Computed values

At the r2SCAN ΔSCF on r2SCAN+rVV10 geometries level, an F atom (bonded to In of the surface; F-surface In 2.15 Å) of reacted ClF3 (split into ClF2O (with O from the slab, on In) and F (on In)) on am-InGaZnO₄ with a surface OH concentration of 6.9 per nm² (surface coverage 0.86 nm⁻²) (remark: not checked against measurements; one small patch, and a learned potential made the glass; the surface is metastable, as it has a lower form; other products may be lower) shows a F 1s BE shift (ref. average of the inequivalent Cl-bonded F atoms in ClF₃ gas) of -4.90 eV, an initial-state part of the F 1s shift (relative to F bonded to Cl in gaseous ClF3, the mean over its unlike such atoms) of -3.14 eV and a final-state (screening) part of the F 1s shift (relative to F bonded to Cl in gaseous ClF3, the mean over its unlike such atoms) of -1.76 eV.

At the transition-state theory on ωB97M-V//r2SCAN+rVV10 level, tetrakis(dimethylamido)molybdenum adsorbed on amorphous Si₃N₄, surface groups: 4.3 NH₂/nm² + 4.3 NH/nm² (1.16 nm² supercell, gas pressure 10 Pa) (remark: not checked against measurements; one patch of a glass that a learned potential made; the reference surface relaxed to a lower form; the slab has a lower form) shows a log10 of the equilibrium fractional coverage by the intact molecule at 250 °C, ignoring reactions of -6.3.

According to PBE0-D3(BJ) on r2SCAN+rVV10 geometries, the reaction Si-O + H2O → Si-OH + H-O of one molecule with one Si-O bond in borophosphosilicate glass (Si₂₈B₆P₄O₇₅, B:P:Si = 3:2:14) (for one representative 1.61 Å Si–O bond, attacked Si coordinated by 4 O, leaving O by 2 Si, Si–O–Si angle 144°) (remark: barely checked against measurements; the glass is a bond-switching model; other bonds change too; probably about 0.2 eV too low, to judge by coupled cluster on molecules; includes the molecule's move from another atom, where it may react more easily) has a transition-state energy above the molecule's lowest state beside the bond of 2.19 eV.

According to r²SCAN, an In atom (bonded to 6 O; 2.84 Å from the defect) at interstitial H (charge -1; as a hydroxyl; nearest metals In at 2.6 Å, In at 2.7 Å, In at 2.8 Å, In at 2.8 Å and In at 3.1 Å) in In₂O₃ (amorphous) (remark: such values missed their lab check, which had only other elements; a learned potential made the glass; it may ionize in a larger cell; metals trap two of the electrons, and in HSE06 such forms are almost never as stable as charge +1; includes a lasting rearrangement of the glass) has a ¹¹⁵In nuclear quadrupole coupling constant (C_Q) of -186 MHz and an EFG asymmetry parameter η of 0.40.